Calculated properties

crystal & space group & case & experiment & theory & remark & surface formation energy [J/m²] \\
\hline
rhombohedral Li3AgPCl & No. 160 & (11-20) slab, 7.1 Å thin film & - & WC & doubtful: it includes the strain energy of another functional's geometry & 0.33 \\
trigonal BaCd2Sb2 & No. 164 & (10-11) slab, 11.0 Å thin film & - & DFT (LDA) & doubtful: it includes the strain energy of another functional's geometry & 0.44 \\
O3-sodium cobalt oxide & - & (11-20) slab, 4.4 Å thin film & - & revPBE & doubtful: it includes the strain energy of another functional's geometry & 1.37 \\
bct tin & No. 139 & (101) slab, 11.0 Å thin film & Sn (I41/amd): mean surface energy 0.673 J/m² (at melting point, in vacuum, zero creep) & MACE-MPA-0 (machine-learned potential) & doubtful & 0.30 \\
rhombohedral Al2PAs & No. 160 & (11-20) slab, 6.0 Å thin film & - & PET-OMat-S (machine-learned potential) & - & 0.82 \\
cubic silver & No. 225 & (001) slab, 16.2 Å thin film & Ag (Fm-3m): mean surface energy 1.14 J/m² (crystal-vapour) & PBE+D3 & doubtful: it includes the strain energy of another functional's geometry & 1.43 \\
monoclinic Ni3Sn2Bi2 & No. 12 & (001) slab, 5.2 Å thin film & - & PET-OMat-S (machine-learned potential) & - & 0.25 \\
InGaAsSb & P3m1 & (11-20) surface, 8.6 Å film & - & PET-OMat-S (machine-learned potential) & - & 0.24 \\
rhombohedral SrAgCuSi & No. 160 & (11-20) slab, 8.4 Å thin film & - & DFT (LDA) & - & 1.04 \\
hexagonal KMgAs & No. 186 & (11-20) slab, 8.9 Å thin film & - & revTPSS & doubtful: it includes the strain energy of another functional's geometry & 0.29 \\
B2 LuAu & No. 221 & (110) slab, 12.3 Å thin film & - & DFT (r2SCAN) & - & 1.16 \\
Ag3Sn & Pmmn & (100) surface, 9.6 Å film & - & DFT (PBEsol) & - & 0.76 \\
tetragonal ZrAgZnC2 & No. 119 & (100) slab, 6.1 Å thin film & - & PET-OMAD-S (machine-learned potential) & - & 0.90 \\
Mn2CoO3 & Immm & (001) surface, 8.9 Å film & - & DFT (PBEsol) & - & 1.43 \\
hexagonal CoPd & No. 187 & (11-20) slab, 7.9 Å thin film & - & MACE-MPA-0 (machine-learned potential) & - & 1.59 \\
Ti2InC MAX phase & - & (11-20) slab, 6.2 Å thin film & - & PET-OMAD-S (machine-learned potential) & - & 2.33 \\